Simulation summary

[MACE-MPA-0 (machine-learned potential)] SnAg₂BeTe₄ (space group Ama2, No. 40): formation energy = -0.18 eV per atom